Calculated properties

Compound; Space group; Case; Method; Remark; Result; measured
Be2GaPN4; I-42m; -; derived from a search for surface states (r2SCAN); -; semi-local surface gap normalised to the bulk value, Eg,surf/Eg,bulk 55 %; -
Pb3LaRhTi3O12; R3; -; r2SCAN; -; "modulus of rigidity (G) 56 GPa; modulus of elasticity 150 GPa"; -
BaLa2Pt2Ga3; R-3m; -; r2SCAN+rVV10; -; calculated electronic band gap 0.00 eV; -
V; Im-3m; (211) surface; r2SCAN; -; surface energy γ 2.97 J m⁻²; V (bcc, Im-3m): mean surface energy 2.5 J/m²
Mg1 Nd2 O6 Si1; P21/c; -; HSE06; 4f levels left out; calculated electronic band gap 5.33 eV; -
As1 Hf1 O5 Tl1; P41; (110) surface plane; r2SCAN; -; surface energy γ 0.79 J m⁻²; -
N3 Si1 Ti4; P63/mmc; -; r2SCAN; -; bulk modulus B0 232 GPa; -
B3 C1 Cu6 N4; P3m1; -; r2SCAN+rVV10; -; magnetic moment per atom 0.00 μ_B/atom; -
Ag1 Ir1 Te4; P2/m; -; r2SCAN+rVV10; -; magnetic moment per atom 0.00 μ_B/atom; -
Ge5 Pt7 Sb2 Ti5 W1; P1; interstitial helium atom; r2SCAN; -; "interstitial helium binding energy -0.75 eV; volume change on inserting one He atom 2.9 Å3; change in total magnetic moment of the cell on adding one He atom 0.00 μ_B"; -
ordered RuTe1.75Se0.25; R3; -; r2SCAN+rVV10; -; V/N 21.5 Å³ per atom; -
B4 Cd2 Ti3; P-3m1; -; r2SCAN+rVV10; -; magnetic moment per atom 0.00 μ_B/atom; -
Na5SrGeSb5(PO4)12; P2/m; -; HSE06; -; calculated electronic band gap 4.72 eV; -
Al1 C3 Ga1 Ti4; P2/m; -; r2SCAN; -; V/N 12.4 Å³ per atom; -
Pb3SiO5; P21; -; r2SCAN; -; V/N 16.4 Å³ per atom; -
Sb1 Sc1 Se3; P21/c; -; r2SCAN+rVV10; -; ΔEf -1.07 eV atom⁻¹; -
Bi2O2Se; I4/mmm; -; the study of doping limits (r2SCAN+rVV10, against HSE06's band edges); -; "EF − EV at the p-type doping limit 0.08 eV; upper limit of the Fermi level under n-type doping, measured down from the CBM -0.58 eV"; -
Hf3 Mo9 N16; P2/m; -; r2SCAN; -; "volumetric mass density 8.63 g/cm3; E_coh per atom 6.17 eV atom⁻¹; N(EF) 0.047 per eV per atom"; -
CaY2O4; Cmcm; (130) surface; r2SCAN; on (130), C next to Y, H to O; E_ads(dissociated CH4, adjacent fragments, r2SCAN) 0.22 eV; -
Ag3 As1 Hg1 O4 Te1; P212121; -; r2SCAN; -; magnetic moment per atom 0.00 μ_B/atom; -
O4 Rh1 Ta1; I41md; -; r2SCAN; -; calculated electronic band gap 1.34 eV; -
As2 O4 Zn1; P42/mbc; -; a calculation of effective masses (r2SCAN on HSE06's structure, without spin-orbit coupling); -; splitting between the top two valence bands at the VBM 0.00 eV; -
Al3 Mn1 Ta2; P63/mmc; (10-10) surface plane; r2SCAN; -; surface energy γ 2.05 J m⁻²; -
NaMo2(PO4)3; R-3c; -; r2SCAN+rVV10; -; magnetic moment per atom 0.00 μ_B/atom; -
ordered Pb13Te0.5Se13.5; I4/mmm; -; r2SCAN; -; calculated electronic band gap 0.21 eV; -
O12 Sc6 Se1; R-3; -; HSE06; -; calculated electronic band gap 4.55 eV; -
Al1 La1 Ni1; P-62m; (10-10) surface plane, spin-paired calculation; r2SCAN; -; workfunction 2.43 eV; -
Ga4 Pt4 Si3 Zn1; P-42m; -; r2SCAN; -; ΔEf -0.57 eV atom⁻¹; -
Cu1 Li3 S2; P42/mcm; nickel incorporated on the copper sublattice; the study of a defect (r2SCAN, along one configuration coordinate); -; "Huang–Rhys parameter S of the defect center 15.9; width of the acceptor-related luminescence band at room temperature 0.42 eV"; -
Ni2P; Fm-3m; -; r2SCAN; -; "volumetric mass density 7.00 g/cm3; E_compound − E_competing phases -33 meV per atom; E_coh per atom 4.75 eV atom⁻¹; N(EF) 0.76 per eV per atom"; Ni2P (hexagonal, P-62m): density 7.33 g/cm³ (theoretical density)
In1 Li1 Te4 Zn2; I-42m; -; r2SCAN+rVV10; -; V/N 30.1 Å³ per atom; -
Ag1 Al1 O4 Zn2; Pmn21; (110) surface plane; r2SCAN; -; valence band maximum below the vacuum level 5.99 eV; -